First-principles data

At the r2SCAN on rescaled PBEsol geometries level, cleavage through a sheet of P on Co sites in the (0001) plane of Co (space group P63/mmc) (4.78 P per nm² or 1 per 4 primitive cells of the plane, neutral cell, cut between atomic planes 1.98 Å apart) (remark: not checked against measurements) shows an energy per unit cross-sectional area to cleave into two relaxed surfaces of 3.55 J/m². At the DFT-r2SCAN level, cleavage along a (111) plane doped with V at Cu sites in cubic copper (space group Fm-3m) (Γ_V = 4.52 nm⁻² (1 per 4 primitive 2D cells), cell charge q = 0, cleaved between atomic planes spaced by 2.06 Å) (remark: not checked against measurements) shows an energy per unit cross-sectional area to cleave into two relaxed surfaces of 3.18 J/m². At the r2SCAN+rVV10 on r2SCAN geometries level, cleavage fracture on (111) planes in cubic gold (space group Fm-3m) (cleaved between atomic layers spaced 2.38 Å apart) (remark: not checked against measurements) shows a relaxed work of separation W_sep in the 1×1 surface cell (both surfaces combined) of 2.40 J/m², an ideal work of separation W_sep to create two unrelaxed surfaces of 2.41 J/m² and a critical stress σc for rigid cleavage, estimated at the r²SCAN peak-stress opening of 15.1 GPa. At the PBEsol on rescaled r2SCAN geometries level, cleavage fracture on (11-22) planes in hexagonal tantalum nitride (space group P-6m2) (WC-type phase, cut through a 1.03 Å interlayer gap, Ta and N atoms in the outermost plane of each half) (remark: not checked against measurements) shows a relaxed work of separation W_sep in the 1×1 surface cell (both surfaces combined) of 6.93 J/m², an ideal work of separation W_sep to create two unrelaxed surfaces of 7.60 J/m² and a critical stress σc for rigid cleavage, estimated at the r²SCAN peak-stress opening of 60.7 GPa.